* Mo(PhEt)2 adsorbed on Mo(110) precovered with 9.1 CO per nm², 1.75 nm² cell, PhEt: ethylbenzene: rev-vdW-DF2 (remark: this method missed its lab check on clean surfaces; includes a transfer of charge that depends on the cell, and is probably overstated; it binds differently on the clean surface) ΔΔE_ads vs. clean surface (positive = weaker binding) 0.16 eV
* CH₃ adsorbed on the Ru(101̄5) surface with 1.8 preadsorbed acetylacetonate ligands per nm², 1.69 nm² cell, acac: acetylacetonate: r2SCAN+rVV10//rev-vdW-DF2 (remark: the same calculation in rev-vdW-DF2 missed its lab check on clean surfaces; the clean surface's cell may differ in width) ΔΔE_ads vs. clean surface (positive = weaker binding) -0.13 eV